First-principles data

Task: estimate the ωB97X-D3(BJ) result for the transition state of the gas-phase silylation Ir(cod)Cp + SiH4 → Ir(SiH3)(cod) + CpH (singlet path, step 1 of 2; cod: 1,5-cyclooctadiene).
Answer: hydrogen–carbon distance for the bond that the reaction forms 2.56 angstrom and Mayer bond order of the H–C bond formed in the reaction 0.00

Task: estimate the ωB97X-D3(BJ) result for the reactant complex of the gas-phase protolysis TaH3Cp2 + HI → TaH3CpI + CpH (singlet).
Answer: hydrogen–carbon distance for the bond that the reaction forms 2.75 angstrom and Mayer bond order of the H–C bond formed in the reaction 0.00

Task: estimate the ωB97X-D3(BJ) result for the reactant complex of the gas-phase protolysis Pt(MeCp)(CH3)(OH)2 + H2O → Pt(MeCp)(OH)3 + CH4 (multiplicity = 1).
Answer: hydrogen–carbon distance for the bond that the reaction forms 4.13 angstrom and Mayer bond order of the H–C bond formed in the reaction 0.00

Task: estimate the ωB97X-D3(BJ) result for the reactant complex of the gas-phase protolysis TaH3Cp2 + HCOOH → TaH3(HCOO)Cp + CpH (multiplicity = 1).
Answer: hydrogen–carbon distance for the bond that the reaction forms 2.89 angstrom and Mayer bond order of the H–C bond formed in the reaction 0.00